DFT results

Task: estimate the LAK on r2SCAN geometries result for an O atom (bonded to 3 In; 3.62 Å from the defect) at an O vacancy holding one H (charge +1; as H on metal; the missing O was bonded to 4 In; nearest metals In at 2.3 Å, In at 2.4 Å, In at 2.5 Å, In at 2.6 Å and In at 3.5 Å) in In2O3 in the amorphous phase (remark: such values missed their lab check; a learned potential made the glass).
Answer: ¹⁷O quadrupole coupling constant (C_Q) 5.14 MHz

Task: estimate the ωB97M-V//r2SCAN+rVV10 result for the ligand transfer F* + AlCl(CH3)2 → CH3* + AlFCl(CH3), which hands CH3 to a top Sc atom (originally bonded to 6 F) on six-coordinated surface site of ScF3(100) (1.62 nm^2 surface supercell) (remark: not checked against measurements).
Answer: E_ads before reaction (negative = bound) -2.36 eV, reaction energy from the separated reactants to the separated products 0.66 eV, energy of the adsorbed product state with respect to the separated reactants -2.23 eV and energy change on desorption of the gaseous product 2.89 eV

Q: What does r2SCAN meta-GGA give for B on Ge's site next to interstitial Li in diamond-cubic Ge (space group Fd-3m) (at the measured lattice, charge 0, C3v symmetry, local vibrational mode: the 2nd highest of 4, 2-fold degenerate) (remark: may depend on the cell's size and k-points)?
A: The wave number within the harmonic approximation is 488 cm^-1 and the harmonic wavenumber ν̃ after ¹¹B → ¹⁰B isotope substitution of the defect boron atom is 510 cm^-1.

Task: estimate the r2SCAN on r2SCAN+rVV10 geometries result for a C atom (in C6H18N3Ti; bonded to 3 H and N; one of 6 alike) of the adsorbed product of the step O-H* + Ti(NMe2)4 → O-Ti(NMe2)3* + HNMe2 on hydroxylated monoclinic ZrO2 (-111) facet with 4.5 μ-OH groups per nm² (surface coverage 0.75 nm⁻²) (remark: the product may have lower forms).
Answer: Bader charge on C in the ground state 0.35 e, Bader atomic charge q(C) in the core-hole final state, hole charge counted -0.77 e, adsorbate's uptake of Bader electrons in response to core ionisation (overstates the charge transfer) 0.16 and peak-to-peak variation of the initial-state carbon 1s shift among like atoms 0.38 eV

Task: estimate the ωB97M-V//ωB97X-D3(BJ) result for the gas-phase protolysis SiH(CH3)2(OCH3) + CH3OH → SiH(CH3)(OCH3)2 + CH4.
Answer: Eckart tunnelling correction κ for the highest-energy TS at 100 °C 2.1, Eckart tunnelling correction κ for the highest-energy TS at 200 °C 1.6, Eckart tunnelling correction κ for the highest-energy TS at 300 °C 1.3 and Eckart tunnelling correction κ for the highest-energy TS at 400 °C 1.2

Q: What does r2SCAN ΔSCF give for an In atom (with a share of the trapped electrons; neighbours O at 2.19, 2.22, 2.23, 2.37 and 2.49 Å; nearest metal Zn at 2.61 Å; 3.01 Å from the defect) at interstitial H (charge -1; as a hydroxyl; nearest metals Ga at 2.2 Å, Ga at 2.7 Å, Ga at 2.7 Å, Ga at 2.8 Å and In at 3.0 Å) in amorphous InGaZnO_x (In/Ga/Zn molar ratio 1/4/1) (remark: not checked against measurements; a learned potential made the glass; metals trap two of the electrons, and in HSE06 such forms are almost never as stable as charge +1; includes a lasting rearrangement of the glass; without the cell's charged background, about 0.2 eV higher per unit of positive charge)?
A: The indium 3d core-level binding energy minus its mean value in the film without defects is -0.81 eV.

Task: estimate the r2SCAN+rVV10 result for the reaction Y-O + H2 → Y-H + H-O of one molecule with one Y-O bond in Y2O3 glass (attack on the Y of an YO6 unit at one 2.29 Å bond chosen for a low saddle point, leaving O shared by 3 Y at 104° and 151° to that bond) (remark: barely checked against measurements; a learned potential made the glass; probably about 0.2 eV too low, to judge by coupled cluster on molecules; the search is unsure in glasses with a metal; includes the molecule's move from another atom, where it may react more easily; next to no barrier is left with zero-point energy; the attacked bond doesn't fully break).
Answer: activation energy relative to the molecule's lowest-energy state next to the bond 0.03 eV

Q: What does HSE06 hybrid DFT give for interstitial O near the interface of amorphous HfO2 on amorphous Al2O3 (5.5 Å into the amorphous Al2O3 from interface 1, bonded to 1 Al + 1 O at charge +1, bonded to 3 Al at charge -2) (remark: one site in one model; shallow levels aren't counted)?
A: The thermodynamically stable charge state with EF at the valence band maximum of amorphous HfO2 is 1 e and the q(EF = E_CBM), a-HfO2 is -2 e.

Q: What does r2SCAN on PBEsol geometries give for the amorphous phase of Ti48Al12C40 (melt-and-quench method) (remark: some light atoms bonded to each other; a learned potential made the glass)?
A: The approximate Ti contribution to the projected density of states at the Fermi level is 91 %, the approximate Al contribution to the projected density of states at the Fermi level is 2 % and the approximate C contribution to the projected density of states at the Fermi level is 7 %.

Task: estimate the DFT-LDA result for monoclinic (P21/c) HfO2 with La on 6.25% of the cation sites and H on 3.12% of the anion sites (stress-free, one quasi-random Hf30La2O62H2 cell) (remark: not checked against measurements).
Answer: shortest cell edge in the pseudocubic setting 5.080 Å, intermediate axis length of the pseudocubic unit cell 5.171 Å and length of the longest pseudocubic cell edge 5.224 Å

Task: estimate the r2SCAN meta-GGA result for the N_As-Mg_Ga complex in zinc blende gallium monoarsenide (defect charge of -1) (remark: such values missed their lab check, which had only other elements; one k-point can split like atoms by about 0.3 eV).
Answer: ΔEB(Ga 2p) relative to the perfect crystal (initial state, mean of 3 atoms 2.5 Å from the defect centre) 0.08 eV and ΔEB(Ga 2p) relative to the perfect crystal (initial state, mean of 5 atoms 4.3 Å from the defect centre) -0.35 eV

Task: estimate the DFT (PBEsol) result for diffusion of P along the coincidence interface between Ir(111) and N-terminated TiN(111) (16:13 coincidence cell, rotation angle 13.9°, TiN strained by 0.8% and 0.8%) (remark: the same calculation in r2SCAN missed its lab check; an idealized interface).
Answer: Q = E_f + Em along [-101] (E_f = 0 if no defect must form) 1.55 eV, Q = E_f + Em along [1-21] (E_f = 0 if no defect must form) 1.55 eV, change in diffusion activation energy from bulk to boundary (direction of lowest activation energy) -1.04 eV and ΔQ + E_seg for the direction of lowest activation energy, with ΔQ = Qgb − Q_bulk -3.62 eV